DD-PBE0 on HSE06 geometries gives Au on Al's site in wurtzite AlN (P63mc) (charge +1, spin 3/2, about C3v symmetry, nucleus: Al with 4 N at 1.87 to 1.89 Å, 3.17 Å from the atom with the most spin, mean of 6 alike) (remark: the isotropic part lacks core polarization) a ²⁷Al isotropic hyperfine coupling constant of -3.60 MHz and a ²⁷Al dipolar hyperfine coupling b (A_∥ = a_iso + 2b) of 0.45 MHz. PBEsol on HSE06 geometries gives the Mg-Mg pair (Mg_{Al}–Mg_{Al}) in α-aluminium oxide (charge -1, spin 1/2, about C1 symmetry, nucleus: Al with 6 O at 1.83 to 2.01 Å, 1.83 Å from the atom with the most spin) (remark: the isotropic part lacks core polarization) a ²⁷Al isotropic hyperfine coupling constant of -17.8 MHz and a ²⁷Al dipolar hyperfine coupling b (A_∥ = a_iso + 2b) of 0.59 MHz.